According to DFT-r2SCAN, LaMgGaO4 (Pnma) has a r2SCAN-calculated ε_inf of 3.51.

At the DFT-r2SCAN level, K2MgO2 (Ibam) shows a r2SCAN-calculated ε_inf of 2.76.